DFT results

According to r2SCAN meta-GGA, triclinic HfP4Sr2Zr (P-1) has a relative energy vs. the P2/m ordering with 46% heteroatomic pairs of 183.6 meV atom⁻¹.